Task: estimate the r²SCAN result for Ru5Rh (No. 12) (biaxially strained by +1.2% in the (001) plane).
Answer: longest center-to-vertex distance in the Rh coordination polyhedron 2.734 Å and strain along the (001) plane normal -0.880 %